ruthenium (0001) with 100% of its fcc hollows filled by adsorbed H, reaction Ru(EtCp)2 → C14H17Ru* + H* (by C-H scission; Ru(EtCp)2 = bis(ethylcyclopentadienyl)ruthenium), surface cell area 1.01 nm² by optB88-vdW//r2SCAN+rVV10 (remark: r2SCAN+rVV10 missed its lab check on barriers) → activation barrier (from the adsorbed state) 1.84 eV, transition-state energy (relative to the separated reactants) 0.74 eV
amorphous InGaZnO4 of low density (5.53 g/cm³), Zn atom (bonded to 4 O at 1.89 to 2.04 Å), defect-free, quenched sample 6 by HSE06 on r2SCAN geometries (remark: such values missed their lab check; a learned potential made the glass) → quadrupole coupling C_Q of ⁶⁷Zn -30.5 MHz
beta-trisilicon tetranitride, Mg_Si-Hf_Si, q = 0, point group C1 by RPBE at r2SCAN's lattice → mean distance from Mg to 3 N neighbours (for the defect's Mg) 1.916 Å
TiSi (Pnma), Si vacancy by r2SCAN + dilute-defect thermodynamics with r2SCAN vibrations (remark: this method missed its lab check on diffusion in compounds; uses lower magnetic states in which it wasn't relaxed) → log10 of the equilibrium concentration per lattice site at 400 °C (stoichiometric crystal) -16.4, log10 of the equilibrium concentration per lattice site at 400 °C (0.2 at.% excess Si) -27.6, log10 of the equilibrium concentration per lattice site at 400 °C (0.2 at.% excess Ti) -5.9